HSE06 run on BaNiCo2Cl8 (barium nickel cobalt chloride) (P-3, trigonal) finished: sizes of the largest moments within atomic spheres (Co) = 2.59 μB, sizes of the largest moments within atomic spheres (Ni) = 1.67 μB
r2SCAN+rVV10 run on NaTl2NpS4 (sodium thallium neptunium sulfide) (P2/m, monoclinic) finished: mean electron mass = 0.82 electron masses
r2SCAN+rVV10 run on Co2RuTa4Se12 (cobalt ruthenium tantalum selenide) (C2/m, monoclinic) finished: mean Bader charge (Co) = 0.24 e, mean Bader charge (Ru) = 0.28 e, mean Bader charge (Ta) = 1.72 e, mean Bader charge (Se) = -0.64 e
HSE06 run on Tl2ZnNiF6 (thallium zinc nickel fluoride) (P4/mmm, tetragonal) finished: calculated least direct gap = 4.70 eV, calculated band gap with spin-orbit coupling = 4.44 eV
r2SCAN run on Ta3Se4 (tantalum selenide) (P6_3/m, hexagonal) (remark: metallic, and in good metals electrons carry most of the heat) finished: bulk over shear modulus = 1.66, longitudinal sound speed = 4.01 km/s, transverse sound speed = 2.32 km/s, mean sound speed = 2.57 km/s, Debye temperature = 274 K, minimum lattice thermal conductivity = 0.62 W/(m K)
r2SCAN run on Ba-Zn-Al compound BaZn9Al2 (I4_1/amd, tetragonal) finished: unscreened plasma energy of free electrons = 4.28 eV, least unscreened plasma energy over polarisations = 3.86 eV, lowest plasmon = 11.72 eV, plasmonic quality −ε1/ε2 at 633 nm = 0.55, sunlight absorbed by an opaque piece = 27 %, daylight through a 10 nm film = 12 %
r2SCAN+rVV10 run on Y6Ge2SbSe3 (C2/m, monoclinic) finished: energy of formation = -1.69 eV per atom
r2SCAN run on Ti-V-Pd compound TiVPd14 (P4/mmm, tetragonal) finished: energy of formation = -0.27 eV per atom